compound	case	functional	remark	result
ZrO$_2$:Si (polar orthorhombic, Pca2_1) with Si on 3.12% of cation sites and 1.56% of O sites vacant, the vacancies uncompensated	stress-free, one quasi-random Zr31SiO63 cell, lowest unconstrained path found for polarization reversal in 32 formula units	r2SCAN+rVV10	the saddle is unconfirmed	V‡ per cation site 33.70 Å³; calculated E$_{gap}$ (at the transition state) 1.40 eV
HfO$_2$, tetragonal, S.G. P42/nmc, 12.5% of cation sites occupied by Ce	clamped to the polar phase's (111) plane at +2% biaxial strain, in its own lowest orientation, one quasi-random Hf28Ce4O64 cell	r2SCAN+rVV10	the tetragonal cell is distorted, and is tetragonal only on average	unit-cell volume per cation site 34.57 Å³; mean biaxial stress (tension positive) 3.5 GPa
cobalt-doped o-HfO$_2$ (Pbcn), dopant content 3.12% of cation sites, compensating oxygen-vacancy content 1.56% of oxygen sites	stress-free, one quasi-random Hf31CoO63 cell	r2SCAN+rVV10	-	unit-cell volume per cation site 36.35 Å³; total magnetic moment of the cell (spin only, ferromagnetic initialization) 3 Bohr magnetons
HfO$_2$ (polar orthorhombic Pca2₁) doped with Er on 6.25% of the cation sublattice and charge-balanced by vacancies on 1.56% of O sites	(001) film at 0% biaxial strain, one quasi-random Hf30Er2O63 cell	r2SCAN+rVV10	-	unit-cell volume per cation site 33.45 Å³; mean displacement of the anions along the polar axis from the cubic fluorite positions 0.273 Å; mean biaxial stress (tension positive) 0.0 GPa
Ga-doped m-ZrO$_2$ (P21/c), 12.5 cat% Ga, with 3.12% compensating O vacancies	clamped to the polar phase's (111) plane at +2% biaxial strain, in its own lowest orientation, one quasi-random Zr28Ga4O62 cell	r2SCAN+rVV10	-	unit-cell volume per cation site 33.73 Å³; mean biaxial stress (tension positive) 0.4 GPa
rock salt GaN with Sc on 29.2% of the cation sites	stress-free, one quasi-random Ga34Sc14N48 cell	r2SCAN+rVV10	-	unit-cell volume per cation site 19.90 Å³
tetragonal (P42/nmc) HfO2 with Gd on 6.25% of the cation sites, Sc on 6.25% of the cation sites and compensating vacancies on 3.12% of the O sites	stress-free, one quasi-random Hf28Gd2Sc2O62 cell	r2SCAN+rVV10	the tetragonal cell is distorted, and is tetragonal only on average	unit-cell volume per cation site 33.30 Å³
tetragonal (P42/nmc) phase of ZrO$_2$ doped with Gd on 6.25% of cation sites, with 1.56% of the O sites vacant for charge compensation	clamped to the polar phase's (111) plane at -3% biaxial strain, in its own lowest orientation, one quasi-random Zr30Gd2O63 cell	r2SCAN+rVV10	the tetragonal cell is distorted, and is tetragonal only on average	unit-cell volume per cation site 34.30 Å³; mean biaxial stress (tension positive) -2.7 GPa
t-ZrO$_2$ (P42/nmc)	clamped to the polar phase's (011) plane at +3% biaxial strain, in its own lowest orientation	r2SCAN+rVV10	the tetragonal cell is distorted, and is tetragonal only on average	unit-cell volume per cation site 35.01 Å³; mean biaxial stress (tension positive) 6.2 GPa
cubic zinc-blende GaN with 16.7% of the cations substituted by Zn and 8.33% by Ta	stress-free, one quasi-random Ga36Zn8Ta4N48 cell	r2SCAN+rVV10	-	unit-cell volume per cation site 23.36 Å³
Hf$_{0.5}$Zr$_{0.5}$O$_2$ (polar orthorhombic Pca2₁) doped with Ca on 3.12% of the cation sublattice and charge-balanced by vacancies on 1.56% of O sites	(111) film at -3% biaxial strain, one quasi-random Zr16Hf15CaO63 cell, lowest unconstrained path found for polarization reversal in 32 formula units	r2SCAN+rVV10	-	V‡ per cation site 32.64 Å³; calculated E$_{gap}$ (at the transition state) 4.10 eV
wz-Ga$_{0.75}$Sc$_{0.25}$N with a cation-site In concentration of 12.5%	stress-free, one quasi-random Ga30Sc12In6N48 cell, uniform polarization reversal through the layered hexagonal structure	r2SCAN+rVV10	-	V‡ per cation site 24.02 Å³; c/a at the transition state 1.336; calculated E$_{gap}$ (at the transition state) 1.76 eV
Hf$_{0.5}$Zr$_{0.5}$O$_2$ (polar orthorhombic Pca2₁) doped with Ca on 3.12% of the cation sublattice and charge-balanced by vacancies on 1.56% of O sites	stress-free, one quasi-random Zr16Hf15CaO63 cell, lowest unconstrained path found for polarization reversal in 32 formula units	r2SCAN+rVV10	-	V‡ per cation site 33.62 Å³; calculated E$_{gap}$ (at the transition state) 4.42 eV
HfO$_2$ (polar orthorhombic Pca2₁) doped with Sr on 3.12% of the cation sublattice and charge-balanced by vacancies on 1.56% of O sites	(001) film at +3% biaxial strain, one quasi-random Hf31SrO63 cell, uniform polarization reversal with oxygen crossing the cation planes, through Pbcm	r2SCAN+rVV10	-	V‡ per cation site 33.54 Å³; calculated E$_{gap}$ (at the transition state) 3.36 eV
wz-Al$_{0.75}$Sc$_{0.25}$N with a cation-site B concentration of 2.08%	stress-free, one quasi-random Al35Sc12BN48 cell	r2SCAN+rVV10	-	unit-cell volume per cation site 22.21 Å³; c/a ratio 1.548; mean u parameter 0.3917
cubic zinc-blende AlN with 8.33% of the cations substituted by Mg and 8.33% by Zr	stress-free, one quasi-random Al40Mg4Zr4N48 cell	r2SCAN+rVV10	-	unit-cell volume per cation site 21.93 Å³